Simulation summary

Calculations on the silicon–strontium complex (Si_Hf–Sr_Hf) in monoclinic hafnia in P21/c, No. 14 (charge -2, atom: Sr with 8 O at 2.27 to 3.13 Å, part of the defect) with HSE06 ΔSCF on r2SCAN geometries (remark: such values missed their lab check, which had only other elements) yield a core-level Sr 3d binding-energy shift (relative to Sr on Hf's site at charge -2) of 0.63 eV.
With r2SCAN ΔSCF, we obtain for the aluminum–strontium complex (Al_La–Sr_La) in A-lanthana (charge -1, atom: Sr with 7 O at 2.40 to 2.83 Å, part of the defect) (remark: such values missed their lab check, which had only other elements) a core-level Sr 3d binding-energy shift (relative to Sr on La's site at charge -1) of 0.05 eV, an initial-state part of the Sr 3d shift (relative to Sr on La's site at charge -1) of 0.05 eV and a final-state (screening) part of the Sr 3d shift (relative to Sr on La's site at charge -1) of 0.00 eV.
Calculations on the strontium–titanium complex (Sr_Zr–Ti_Zr) in monoclinic zirconium dioxide (charge -2, atom: Sr with 7 O at 2.29 to 2.51 Å, part of the defect) with r2SCAN ΔSCF (remark: such values missed their lab check, which had only other elements) yield a core-level Sr 3d binding-energy shift (relative to Sr on Zr's site at charge -2) of 0.35 eV, an initial-state part of the Sr 3d shift (relative to Sr on Zr's site at charge -2) of 0.34 eV and a final-state (screening) part of the Sr 3d shift (relative to Sr on Zr's site at charge -2) of 0.01 eV.